Simulation summary

Formula, Case, Method, Remark, Result
an As vacancy near the interface of Al2O3 on As-terminated GaAs(001), "3.6 Å into the GaAs from interface 1, the upper As-terminated (001) face of GaAs against Al2O3, at a site bonded to 4 Ga, Fermi level at the VBM of GaAs, against grey As", HSE06, one site in one model; not converged with the cell's size; not checked against measurements, formation energy (charge -1) 3.66 eV
oxygen interstitial close to the amorphous Al2O3/amorphous InGaZn4O7 interface, "0.7 Å into the amorphous Al2O3 from interface 1, bonded to 1 Al + 3 Zn at charge +1, bonded to 1 Al + 1 Ga + 1 Zn at charge -2, Fermi level at the VBM of amorphous InGaZn4O7, against O2 molecules", r2SCAN, one site in one model; not converged with the cell's size; not checked against measurements, formation energy (charge -2) 1.96 eV
Si vacancy near the interface of pseudomorphic Ge on Si(001), "7.5 Å into the Si from interface 1, at a site bonded to 4 Si, Fermi level at the VBM of Ge, against Si", r2SCAN, one site in one model; not checked against measurements, formation energy (charge 0) 3.97 eV; formation energy (charge -1) 3.60 eV; formation energy (charge -2) 3.33 eV
H interstitial near the SiO2–Si(111) interface, "2.0 Å into a-SiO2 from interface 1, 1 O neighbours at q = +1, 1 Si neighbours at q = -1, EF = E_VBM(Si), vs. H2 molecules", HSE06, one site in one model; its depth differs with its charge; not checked against measurements, formation energy (charge -1) 2.12 eV
SiH3* on NiSi2(111) (Si-terminated) with 8.7 Cl per nm² pre-adsorbed, periodic surface cell of 1.15 square nanometres, r²SCAN+rVV10//rev-vdW-DF2, "the same calculation in rev-vdW-DF2 missed its lab check on clean surfaces; the surface itself rearranges; the layer rearranges into a higher form than its reference, and a lower one may exist; an adsorbed state may be short-lived", formation energy (against SiH4(g) and H2(g)) 0.57 eV; change in adsorption energy from the clean surface (positive if weaker) 1.33 eV
Ir(CO)3 adsorbed on CH3C-precovered Ir(111) with 6.2 CH3C per nm², periodic surface cell of 1.61 square nanometres, r²SCAN+rVV10//rev-vdW-DF2, the same calculation in rev-vdW-DF2 missed its lab check on clean surfaces, "formation energy (against Ir(s), CH4(g), H2O(g) and H2(g)) 4.87 eV"
CHOH adsorbed on Ru(10-15) precovered with 1.2 dmpd per nm², "1.69 nm² cell, dmpd: 2,4-dimethylpentadienyl", optB88-vdW//rev-vdW-DF2, the same calculation in rev-vdW-DF2 missed its lab check on clean surfaces, "formation energy (against CH4(g), H2O(g) and H2(g)) 0.77 eV"
OH on Cl-precovered Mo(321) (7.2 Cl/nm²), periodic surface cell of 1.11 square nanometres, optB88-vdW//rev-vdW-DF2, the same calculation in rev-vdW-DF2 missed its lab check on clean surfaces, formation energy (against H2O(g) and H2(g)) -1.43 eV; change in adsorption energy from the clean surface (positive if weaker) 0.43 eV
COOH adsorbed on Rh(211) precovered with 9.4 CO per nm², 1.07 nm² cell, r²SCAN+rVV10//rev-vdW-DF2, "the same calculation in rev-vdW-DF2 missed its lab check on clean surfaces; the layer rearranges into a higher form than its reference, and a lower one may exist; the slab's lower magnetic state isn't used", "formation energy (against H2O(g), CH4(g) and H2(g)) 1.65 eV; change in adsorption energy from the clean surface (positive if weaker) 0.60 eV"
H interstitial near the SiO2–Ge(001) interface, "1.0 Å into a-SiO2 from interface 2, 1 O neighbours at q = +1, 1 Ge neighbours at q = -1, EF = E_VBM(Ge), vs. H2 molecules", HSE06, one site in one model; its rebonding leaves an atom further out short of a bond; its depth differs with its charge; not checked against measurements, formation energy (charge -1) 1.42 eV
interstitial O near the interface of Hf0.5Zr0.5O2/SiO2 on Si(001), "0.1 Å into the amorphous Hf0.5Zr0.5O2 from interface 2, the first interface of SiO2 with Hf0.5Zr0.5O2, bonded to 1 Si + 2 Zr at charge 0, bonded to 1 Si + 2 Zr at charge -2, Fermi level at the VBM of Si, against O2 molecules", HSE06, one site in one model; the defect moves or rebonds away from this site; its depth differs with its charge; not checked against measurements, formation energy (charge -2) -1.94 eV
CH3CH(CH2)OH(ads) on Pt(111), -, optB88-vdW//rev-vdW-DF2, the same calculation in rev-vdW-DF2 missed its lab check, "formation energy (against CH4(g), H2O(g) and H2(g)) 1.70 eV"